Simulation summary

Formula	Symmetry	Functional	Computed energy gap [eV]
CuBeSi	F-43m, cubic	r²SCAN	0.0
g-C3N4	P-6m2, hexagonal	an optimally tuned hybrid	3.7